Calculated properties

r2SCAN gives Mg13In16 in I-43m a Drude plasma energy ħΩ_p of 3.93 eV, a vF,rms of 6.38 ×10⁵ m/s and a product of resistivity and mean free path of 22.1 ×10⁻¹⁶ Ω m².
r2SCAN gives Zn₂Ga₁₀Sn in Fmmm an unscreened intraband plasma energy of 7.80 eV, a lowest bare plasma energy over all polarisations of 7.10 eV, a lowest-energy plasmon of 13.58 eV, a localized surface plasmon resonance quality factor −ε1/ε2 at 633 nm of 2.3, an absorptance averaged over the solar spectrum in the opaque limit of 10 % and a visible light transmittance of a 10 nm film of 9 %.
r2SCAN predicts that Y₂Pt₃AgSi₄ in P-4m2 has a shear modulus G of 57.3 GPa, an elastic modulus (E) of 153 GPa, a Poisson's ratio (μ) of 0.33, a density of 9.36 g/cm3, a hydrostatic bulk modulus of 153 GPa and a universal anisotropy index A^U of 0.23.
r2SCAN+U gives ZnFeSiO₄ in Cmcm an elastic stiffness C44 of 68.7 GPa, an elastic stiffness C55 of 33.6 GPa and an elastic stiffness C66 of 51.7 GPa.
r2SCAN predicts that YScInGa in F-43m has a formation energy from the elements of -0.5 eV atom⁻¹.
r2SCAN predicts that spinel MgSc₂Se₄ in Fd-3m has an energy offset between the first and second valence bands of 0.00 eV.
r2SCAN predicts that Mn₃Fe in Cmmm has a 3d orbital population per Mn atom (occupied states) of 5.7, a Mn 3d-band center vs. EF (occupied states) of -2.48 eV, a 3d orbital population per Fe atom (occupied states) of 6.7 and a Fe 3d-band center vs. EF (occupied states) of -2.73 eV.
r2SCAN gives Sc₂Ti₂N₃ in C2/m an abs. cross section per particle volume (small sphere in water, 400–700 nm) of 21 μm²/μm³ and an abs. cross section per particle volume (small sphere in water, 700–1350 nm) of 8.0 μm²/μm³.
r2SCAN predicts that La4MnOS6 in P63mc has a largest magnetic moment from the spin density integrated over an atomic sphere of 4.25 Bohr magnetons, a splitting between spin-up and spin-down bands averaged over the top 1 eV of filled states of 0.011 eV, an avg. spin splitting (CBM to CBM + 1 eV) of 0.003 eV and a stabilization energy of the best altermagnetic state over the best competing magnetic state of 0.1 meV per magnetic atom.
r2SCAN+rVV10 gives In₂HfF₆ in C2/m an in-plane electron effective mass of 1.5 m_e, an electron effective mass mn* (density of states) of 3.7 m_e, a 300 K effective density of conduction-band states NC of 1.8e+20 per cm³, an energy separation to the next conduction band of 0.59 eV, an effective mass of holes of 1.1 m_e and an in-plane effective mass of holes of 1.3 m_e.
r2SCAN predicts that NbRhIrZn in F-43m has an abs. cross section per particle volume (small sphere in water, 400–700 nm) of 6.8 μm²/μm³ and an abs. cross section per particle volume (small sphere in water, 700–1350 nm) of 4.7 μm²/μm³.
r2SCAN predicts that Cs₃SrPb₂F₉ in P-3m1 has an electron effective mass mn* (density of states) of 4.4 m_e, a 300 K effective density of conduction-band states NC of 2.4e+20 per cm³, an energy separation to the next conduction band of 0.00 eV, an effective mass of holes of 0.99 m_e, an effective hole mass for density of states calculations of 0.93 m_e and a valence band effective density of states Nv at room temperature of 2.2e+19 per cm³.
r2SCAN gives ScZr₃Mn₈ in Cm a shear modulus G of 72.2 GPa, an elastic modulus (E) of 164 GPa, a Poisson's ratio (μ) of 0.13, a density of 6.29 g/cm3, a hydrostatic bulk modulus of 74.2 GPa and a universal anisotropy index A^U of 0.07.
r2SCAN gives Mg₂Al₃Sn in R-3m a Drude plasma energy ħΩ_p of 7.42 eV, a vF,rms of 10.2 ×10⁵ m/s, a product of resistivity and mean free path of 9.47 ×10⁻¹⁶ Ω m², a minimum unscreened plasma frequency of 7.07 eV, a ħω_p (max) of 8.08 eV and a resistivity scaling figure of merit ρλ for the best axis of 8.06 ×10⁻¹⁶ Ω m².
r2SCAN predicts that LaCu₃Se₃ in P-31m has a 5d orbital population per La atom (occupied states) of 2.0, a 4f orbital population per La atom (occupied states) of 0.2, a DOS-weighted average of E − E_VBM over occupied La 4f states of -1.74 eV, a 3d orbital population per Cu atom (occupied states) of 9.8, a DOS-weighted average of E − E_VBM over occupied Cu 3d states of -2.18 eV and a 4p orbital population per Se atom (occupied states) of 4.7.
r2SCAN predicts that Zr₂TiN₃ in I4/mmm has a zirconium electric field gradient (Vzz) of 1.91 ×10²¹ V/m², a zirconium electric field gradient (EFG) asymmetry parameter of 0.00, an absolute value of the nuclear quadrupole coupling constant of zirconium of 8.13 MHz, a highest NQR transition frequency for Zr of 2.44 MHz, a titanium electric field gradient (Vzz) of -2.51 ×10²¹ V/m² and a titanium electric field gradient (EFG) asymmetry parameter of 0.00.
r2SCAN gives NbVAl₆ in P4/mmm an absolute value of the nuclear quadrupole coupling constant of vanadium of 6.04 MHz and a highest NQR transition frequency for V of 1.29 MHz.
r2SCAN predicts that BaAg4Ge in Cmcm has an imaginary part of the interband dielectric function at 0.5 eV of 55, an imaginary part of the interband dielectric function at 0.75 eV of 59, an imaginary part of the interband dielectric function at 1 eV of 39, an imaginary part of the interband dielectric function at 1.25 eV of 31, an imaginary part of the interband dielectric function at 1.5 eV of 22 and an imaginary part of the interband dielectric function at 2 eV of 15.
r2SCAN+U predicts that Rb₃CdNi₂F₉ in P-3m1 has an electron mass m* in the basal (ab) plane of 2.6 m_e and a c-axis electron effective mass of 3.5 m_e.
r2SCAN gives MgAg₂ZnGa in P3m1 a real part of the relative permittivity at 633 nm of -0.63 and an imaginary dielectric function ε2(633 nm) of 27.
r2SCAN gives Ba₈Sr₆Pt in R-3 an elastic stiffness C11 of 23.5 GPa, an elastic stiffness C12 of 6.2 GPa, an elastic stiffness C13 of 3.8 GPa, an elastic stiffness C33 of 22.4 GPa, an elastic stiffness C44 of 4.3 GPa and an elastic stiffness C14 of -2.0 GPa.
r2SCAN predicts that Y₂Zn in I4/mmm has an imaginary part of the interband dielectric function at 0.5 eV of 39, an imaginary part of the interband dielectric function at 0.75 eV of 41, an imaginary part of the interband dielectric function at 1 eV of 37, an imaginary part of the interband dielectric function at 1.25 eV of 31, an imaginary part of the interband dielectric function at 1.5 eV of 21 and an imaginary part of the interband dielectric function at 2 eV of 13.
r2SCAN+rVV10 gives BaZnOTe in P6₃mc a bulk modulus of 50 GPa.
r2SCAN predicts that La₅MgS₈ in I-4 has an abs. cross section per particle volume (small sphere in water, 400–700 nm) of 2.0 μm²/μm³ and an abs. cross section per particle volume (small sphere in water, 700–1350 nm) of 3.4 μm²/μm³.